Simulation summary

Q: What does r²SCAN give for tetragonal Au14ZnIn (P4/mmm, tetragonal)?
A: The D(E_F) is 0.30 per eV per atom.

Task: estimate the r²SCAN result for Pb3Zn3PoO6(PO4)2 (P321).
Answer: closest P–O contact distance 1.52 angstrom, closest Zn–O contact distance 1.93 angstrom, closest Po–O contact distance 2.04 angstrom and closest Pb–O contact distance 2.38 angstrom

Task: estimate the r²SCAN result for trigonal Sr3Pd2Zn2P4 (P-3m1, trigonal).
Answer: mean atomic volume 21 Å^3/atom

Q: What does r²SCAN give for cubic ZrFe4Sn (F-43m, cubic)?
A: The avg. Bader charge (Zr) is 1.41 e, the avg. Bader charge (Fe) is -0.27 e and the avg. Bader charge (Sn) is -0.33 e.